DFT results

| compound | symmetry | case | theory | result |
|---|---|---|---|---|
| ZrPd14Bi | P4/mmm | neutral vacancy on the Pd sublattice (V_{Pd}) (site 4 of 5), simulation box of 32 atoms | HSE06 hybrid DFT | density of states within about 0.4 eV of the Fermi energy 0.571 states/eV per atom |
| Hf5Fe4Cu | P4/mmm | - | DFT (PBEsol) | elastic constant C33 295.6 GPa; elastic constant C44 64.11 GPa; Poisson's ratio ν_H in the Hill approximation 0.309; polycrystalline longitudinal sound velocity 4.646 km/s; S-wave velocity of the polycrystalline material 2.442 km/s; elastic Debye temperature θ_D 328.4 K |